First-principles data

formula & theory & remark & result \\
\hline
gas-phase reaction ZrCp(NMe2)3 + HF → ZrCpF(NMe2)2 + HNMe2 & PBE0-D3(BJ) & not checked against measurements & ΔH_rxn at 298 K -116.0 kJ mol⁻¹; ΔS_rxn at 298 K and 1 bar 30 J/(mol K) \\
gas-phase reaction MoOCl3 → MoOCl2 + Cl & RPBE//PBE0-D3(BJ) & - & Δ_rH(298 K) 322.2 kJ mol⁻¹ \\
gas-phase reaction SiH3(NEtMe) → SiH3(NHMe) + C2H4 & ωB97M-V//PBE0-D3(BJ) & not checked against measurements & ΔH_rxn at 298 K 76.8 kJ mol⁻¹; Gibbs free energy of reaction at 298 K and 1 bar 28 kJ mol⁻¹; Gibbs free energy of reaction at 500 K and 1 bar -6 kJ mol⁻¹; Gibbs free energy of reaction at 700 K and 1 bar -40 kJ mol⁻¹ \\
homogeneous gas-phase protolytic reaction between TiCl4 and H2O2 producing Ti(OOH)Cl3 and HCl & CCSD(T)//ωB97X-D3(BJ) & the same calculation in ωB97M-V missed its lab check on transition metals' reaction enthalpies & Δ_rH(298 K) -12.3 kJ mol⁻¹ \\